Li₃Ni₅Ge₂ (R3̄m, No. 166) / r²SCAN / formation energy -0.2 eV/atom
Cu₂MnAl Heusler alloy / r²SCAN / formation energy -0.2 eV/atom
PtPb3Bi (P42/mnm) / r2SCAN+rVV10 / formation energy -0.2 eV/atom
TlAgF₆ (P4₂/m, No. 84) / r²SCAN / formation energy -1.5 eV/atom
Li13Ga5 (P-3m1) / PBE / formation energy -0.3 eV/atom
K2Co2O5 (Aea2) / r2SCAN+U / formation energy -1.2 eV/atom
cesium hexafluorobromate(V) (R3̄, No. 148) / r²SCAN / formation energy -1.6 eV/atom
Na6Fe4O9 (C2) / r²SCAN / formation energy -1.6 eV/atom
Na2BaTiO4 (I-42m) / r²SCAN / formation energy -2.7 eV/atom
Ca(OH)₂·H₂O (Pmm2, No. 25) / r2SCAN+D3 / formation energy -1.5 eV/atom
KCu2TaS4 (Ama2) / r2SCAN+rVV10 / formation energy -1.0 eV/atom
Li₄Cr₂O₇(O₂) (P1, No. 1), spin-restricted / PBE / formation energy -1.8 eV/atom
LaAu₅O₈ (I4̄, No. 82) / r²SCAN / formation energy -0.8 eV/atom
CsRuSe₂ (C2/c, No. 15) / r²SCAN / formation energy -0.7 eV/atom
Cs₃OCl (Cmcm, No. 63) / r²SCAN / formation energy -1.6 eV/atom
caesium chromium tribromide (Cmcm, No. 63) / r2SCAN+rVV10 / formation energy -1.5 eV/atom